{"compound": "GeSbSe3", "space_group": "No. 148", "system": "+0.5% axial strain in the [1-100] direction", "method": "rVV10", "energy difference ΔE with respect to the unstrained lattice [meV/atom]": 0.113, "σ (uniaxial, tension positive) [GPa]": 0.261}
{"compound": "β-Sn", "space_group": "I41/amd", "system": "-3.6% uniaxial strain along [100], other dimensions held", "method": "PBEsol", "remark": "doubtful", "energy difference ΔE with respect to the unstrained lattice [meV/atom]": 7.121}